First-principles data

V_S in Cd3MgS4 (P-43m) (defect formation energy minimized over growth conditions) was studied in r2SCAN+rVV10 with HSE06 band edges, where its defect formation energy with EF halfway between the VBM and CBM equals 1.57 eV.